DFT results

| Crystal | System | Method | Remark | Result |
|---|---|---|---|---|
| interstitial H near the interface of SiO2 on relaxed Si0.5Ge0.5(001) | interface 2, 1.0 Å into a-SiO$_2$, charge +1: bonded to 1 Ge + 1 Si, charge -1: bonded to 1 Si | DFT-r2SCAN | one site in one model; the same calculation in HSE06 missed its lab check | (+1/-1) charge transition level above the VBM of Si$_{0.5}$Ge$_{0.5}$ 0.33 eV |
| V_Si near the interface of HfO$_2$ over SiO$_2$ on Si$_{0.5}$Ge$_{0.5}$(001) biaxially strained to Si | Si$_{0.5}$Ge$_{0.5}$ side of interface 1 (upper (001) face, against SiO$_2$), 7.4 Å deep, coordinated by 4 Si | HISS | one site in one model; one charge is only metastable; the defect moves or rebonds away from this site; a nearby site is lower; a lower state of another sort isn't counted; its rebonding leaves an atom further out short of a bond; not converged with the cell's size; the same calculation in HSE06 missed its lab check | (+1/0) charge transition level above the VBM of Si$_{0.5}$Ge$_{0.5}$ 1.14 eV; (-1/-2) charge transition level above the VBM of Si$_{0.5}$Ge$_{0.5}$ -0.24 eV |